Simulation summary

Compound; Space group; System; Functional; Result
hexagonal HfSiC2; P63mc; -; PET-OMAD-S (machine-learned potential); "single-crystal elastic constant C44 34.95 GPa; Poisson's ratio from the Hill-averaged bulk and shear moduli 0.345; v_L (polycrystal) 5.782 km s⁻¹; v_t (polycrystal) 2.814 km s⁻¹; Θ_D (elastic) 399.9 K"
trigonal Ti3VC2P2; P-3m1; +2.4% uniaxial strain along [0001]; HSE06; average volume per atom 12.0 Å³ per atom
orthorhombic FeCo2Ni5; Cmmm; -; HISS; net magnetic moment μ 1.32 μ_B/atom
tetragonal SrCaSe4; P4/nbm; -; HSE06; formation energy -1.46 eV per atom